Simulation summary

Within DFT (r2SCAN), FrAu2CuTe2 (C2/m) is found to have an average Te-site bond length (3 nearest neighbors) of 2.593 Å. Within r2SCAN+rVV10, ordered Sn0.75Ge0.25Te (Pm) is found to have an average Te-site bond length (3 nearest neighbors) of 2.921 Å.